Simulation summary

Task: estimate the HSE06 on r2SCAN geometries result for an extra Nb atom in amorphous InGaZnO4 (Fermi level at mid-gap) (remark: not checked against measurements; a learned potential made the glass; the cell was lower at charge +4, which isn't counted).
Answer: charge state with the lowest formation energy 5 e

Q: What does DFT (r2SCAN) give for Ir_i in amorphous Ta3N5 (midgap Fermi level) (remark: not checked against measurements; a learned potential made the glass)?
A: The charge state with the lowest formation energy is 3 e.

Task: estimate the HSE06 on r2SCAN geometries result for Si-site O impurity at the 90-degree Shockley partial dislocation in silicon (Si) (Fd-3m, no. 227) (Burgers vector 1/6⟨112⟩, line along ⟨110⟩, glide plane (111), core structure: glide set, with the single-period reconstruction, one defect per 15.4 Å of line) (remark: not checked against measurements).
Answer: most stable charge state at the dislocation core with the Fermi level at mid-gap 0.00 e, thermodynamically stable defect charge state in bulk, midgap Fermi level 0.00 e and charge transition level ε(0/-1) in the bulk, relative to the VBM 0.81 eV

Q: What does HSE06 on r2SCAN geometries give for Ni on Ga's site at the As core of the 90° Shockley partial in GaAs (F-43m) (Burgers vector 1/6⟨112⟩, line along ⟨110⟩, glide plane (111), core structure: glide set, with the double-period reconstruction, one defect per 16.0 Å of line) (remark: not checked against measurements)?
A: The most stable charge state at the dislocation core with the Fermi level at mid-gap is -2 e, the thermodynamically stable defect charge state in bulk, midgap Fermi level is -1 e, the charge transition level ε(0/-1) in the bulk, relative to the VBM is 0.11 eV and the charge transition level ε(-1/-2) in the bulk, relative to the VBM is 1.26 eV.

Q: What does r2SCAN+rVV10 on r2SCAN geometries give for an excess Ir atom in BPSG with B:P:Si = 3:2:14 (midgap Fermi level) (remark: not checked against measurements; the glass is a bond-switching model)?
A: The charge state with the lowest formation energy is 0.00 e.

Q: What does HSE06 on r2SCAN geometries give for C on P's site at the In core of the 30° Shockley partial in InP (F-43m) (Burgers vector 1/6⟨112⟩, line along ⟨110⟩, glide plane (111), core structure: glide set, with its core atoms paired along the line, one defect per 16.7 Å of line) (remark: not checked against measurements)?
A: The stable q (core site, E_F 65% of the way from VBM to CBM) is 1 e and the stable q (bulk site, E_F 65% of the way from VBM to CBM) is -1 e.

Task: estimate the HSE06 on r2SCAN geometries result for an extra Mg atom in amorphous SrTiO3 (Fermi level at mid-gap) (remark: not checked against measurements; a learned potential made the glass).
Answer: charge state with the lowest formation energy 2 e

Task: estimate the HSE06 on r2SCAN geometries result for substitutional Si on the C site at the C-core 90° Shockley partial in the basal plane of silicon carbide (SiC) (P63mc, no. 186) (4H polytype, Burgers vector 1/3⟨1-100⟩, line along ⟨11-20⟩, glide plane (0001), core structure: glide set, with the double-period reconstruction, one defect per 12.3 Å of line) (remark: not checked against measurements).
Answer: most stable charge state at the dislocation core with the Fermi level at mid-gap 0.00 e, thermodynamically stable defect charge state in bulk, midgap Fermi level 0.00 e, +2/+1 charge-state transition energy at the dislocation core, referenced to the bulk valence band edge 0.65 eV, +1/0 charge-state transition energy at the dislocation core, referenced to the bulk valence band edge 0.83 eV and charge transition level ε(+1/0) in the bulk, relative to the VBM 0.29 eV

Q: What does PBEsol on r2SCAN geometries give for La_i in amorphous WO3 (midgap Fermi level) (remark: not checked against measurements; a learned potential made the glass)?
A: The charge state with the lowest formation energy is 3 e.

Q: What does DFT (r2SCAN) give for an extra In atom in amorphous Y2O3 (Fermi level at mid-gap) (remark: not checked against measurements; a learned potential made the glass)?
A: The charge state with the lowest formation energy is 1 e.

Q: What does r2SCAN+rVV10 on r2SCAN geometries give for an extra Mo atom in amorphous SiOₓ with x = 1.75 (midgap Fermi level) (remark: not checked against measurements; the glass is a bond-switching model; no lower charge was tried)?
A: The charge state with the lowest formation energy is 0.00 e.

Task: estimate the HSE06 on r2SCAN geometries result for an extra Ge atom in porous OSG (SiCOH) with CH3:Si = 2:3 (midgap Fermi level) (remark: not checked against measurements; the glass is a bond-switching model; no lower charge was tried).
Answer: charge state with the lowest formation energy 0.00 e

Task: estimate the HSE06 on r2SCAN geometries result for In_i in amorphous Ta3N5 (midgap Fermi level) (remark: not checked against measurements; a learned potential made the glass).
Answer: charge state with the lowest formation energy 3 e

Task: estimate the DD-PBE0 on r2SCAN geometries result for Ag_i in amorphous GeSe (midgap Fermi level) (remark: not checked against measurements; a learned potential made the glass; no lower charge was tried).
Answer: charge state with the lowest formation energy -1 e

Task: estimate the DD-PBE0 on r2SCAN geometries result for Al_i in amorphous GeSe2 (midgap Fermi level) (remark: not checked against measurements; a learned potential made the glass; the cell was lower at charge 0, which isn't counted; the guest binds to a flaw of the glass in some cells).
Answer: charge state with the lowest formation energy 1 e

Q: What does HSE06 on r2SCAN geometries give for silicon on the aluminum sublattice at the Al-core 30° Shockley partial dislocation in aluminum antimonide (AlSb) (F-43m, no. 216) (Burgers vector 1/6⟨112⟩, line along ⟨110⟩, glide plane (111), core structure: glide set, with its core atoms paired along the line, one defect per 17.5 Å of line) (remark: not checked against measurements)?
A: The most stable charge state at the dislocation core with the Fermi level at mid-gap is 1 e, the thermodynamically stable defect charge state in bulk, midgap Fermi level is 1 e, the charge transition level ε(+1/0) in the bulk, relative to the VBM is 1.47 eV and the charge transition level ε(0/-1) in the bulk, relative to the VBM is 1.53 eV.